Crystal	Space group	Case	Theory	Remark	Result	experimental value
Pt₄Ag₅	I4/mmm, tetragonal	neutral Pt(Ag) defect (next to 6 Ag and 6 Pt), supercell size: 27 atoms	HSE06	-	DOS within ~0.4 eV of EF 0.466 states/eV per atom	-
InGa₅Se₅S	Cm, monoclinic	-	r²SCAN+D3(BJ)	-	lattice constant a 16.22 Å; unit-cell parameter b 3.772 Å; length of lattice vector c 11.86 Å; density 4.975 g cm⁻³; mean nearest-neighbour distance 2.434 Å; angle between the a and c axes of the conventional cell 125.0 deg	-
trivanadium tetrasulfide	P6₃/m, hexagonal	C(S) defect (4-fold site), 1 of 16 replaced	r²SCAN+SOC	doubtful: it includes the strain energy of another functional's geometry	substitution energy 3.19 eV	-
LiBi₄Nb₃O₁₄	C2/c, monoclinic	-	GW (G0W0 from r²SCAN)	-	calculated widest DOS gap near the Fermi level EF 4.265 eV; calculated occupied-unoccupied gap 4.265 eV	band gap = 3.0 eV
Au₂SbF₈	C2/m, monoclinic	sheet, thickness of 2 layers	r²SCAN+D3(BJ)	-	DOS within ~0.2 eV of EF 0.053 states/eV per atom	-
MgNi4P2	R-3m	(10-11) surface, 9.7 Å film	PBEsol	-	electron work function 4.63 eV	-
Rb₂Zn₃S₄	Ibam, orthorhombic	Te(S) defect, 1 of 16 replaced	r²SCAN+D3(BJ)	-	calculated widest DOS gap near the Fermi level EF 3.201 eV; calculated occupied-unoccupied gap 3.201 eV	-
zirconium ditelluride	P6₃mc, hexagonal	-	LDA	-	DOS within ~0.4 eV of EF 0.314 states/eV per atom	-
Ba₂SrB₂O₆	C2/m, monoclinic	-	N12	-	calculated Eg^dir 3.930 eV	-
ZrSnTe₄ (110) surface	Imma, orthorhombic	14.0-Å-thick slab	LDA	doubtful: it includes the strain energy of another functional's geometry	E_surf 0.35 J/m²	-
Sr₃Mg₂Au₄Ga₂	P3̄m1, trigonal	neutral V(Sr) defect (next to 6 Au and 6 Ga), relative to the pure elements, supercell of 44 atoms	PET-OMat-S (machine-learned potential)	-	ΔEf 2.46 eV	-
Ge₁₀Si₅C	P1, triclinic	neutral V(Si) defect (site 1 of 5), relative to the pure elements, supercell of 32 atoms	rev-vdW-DF2	doubtful: it includes the strain energy of another functional's geometry	ΔEf 1.92 eV	-
TiSe2	R-3m	sheet, 2 layers	r²SCAN	-	DOS within ~0.2 eV of EF 0.233 states/eV per atom	-
zirconium monophosphide	R3m, rhombohedral	neutral Zrᵢ defect, supercell size: 28 atoms	HSE06	-	DOS within ~0.4 eV of EF 0.252 states/eV per atom	-
ordered Al₀.₅Ga₀.₅BiV₂O₈	P1, triclinic	-	PBEsol	doubtful	hole effective mass (harmonic mean over directions) 1.425 m_0	-
Co₅Al (101̄0) surface	P6̄2m, hexagonal	7.4-Å-thick slab	SevenNet-0 (machine-learned potential)	-	E_surf 2.33 J/m²	-
V₂MoMn (110) surface	F4̄3m, cubic	6.2-Å-thick slab	PBEsol	-	electron work function 4.80 eV	-
indium vanadate	Cmcm, orthorhombic	-	GAM	-	calculated bandgap energy 2.92 eV	-
gallium monoxide (001) surface	P4₁2₁2, tetragonal	13.5-Å-thick slab	r²SCAN	-	E_surf 1.76 J/m²	-
ordered K₀.₂Na₀.₈I (100) surface	I4/mmm, tetragonal	9.3-Å-thick slab	r²SCAN	-	E_vac − E_VBM 5.74 eV	-
Zr₂Ir₂CoNiAl₂	P4̄m2, tetragonal	-	r²SCAN	-	lattice constant a 4.406 Å; length of lattice vector c 6.233 Å	-
ordered Ti₄Al₂.₅Ga₀.₅	Immm, orthorhombic	-	vdW-DF2	doubtful: it includes the strain energy of another functional's geometry	alloy formation enthalpy from the P6/mmm parent compounds Ti₄Al₃ and Ti₄Ga₃ -4.450 meV/atom	-
TaMn2Ga	P4/mmm	Sn substituting for Ga, 1 in 8	vdW-DF2	doubtful: it includes the strain energy of another functional's geometry	substitution energy 0.27 eV	-
Sc3Cu	Pnma	(001) surface, 9.0 Å film	r²SCAN	-	mean nearest-neighbour distance 2.618 Å; film thickness measured between the outermost atomic centers 8.441 Å; shortest nearest-neighbor distance 2.535 Å	-